Task: estimate the HISS result for Ti<sub>4</sub>TaIr<sub>3</sub> (#139).
Answer: density of states within about 0.2 eV of the Fermi level 0.162 states/eV per atom